Simulation summary

formula, symmetry, case, method, volume [Å³ per atom]
MnPt2Co3, C2/m, -, DFT-PBEsol, 12.4
MgZnIn₄O₈, No. 38, -, DFT-r2SCAN, 11.7
GaAl₃P₃Sb, No. 160, -, GFN1-xTB (tight binding), 22.5
GaAl₃P₃Bi, No. 160, -, DFT-HSE06, 22.9
RuAgCu₂, No. 10, +1.2% biaxial strain in the (001) plane, PET-OMat-S (machine-learned potential), 14.1
Pd₈AuGe₂, No. 12, +3% biaxial strain in the (001) plane, DFT-PBEsol, 15.3
Al6Te7Se, Pm, at 2 GPa, r2SCAN+D3(BJ), 25.0
TaHfW₂, No. 225, -, DFT-HSE06, 17.3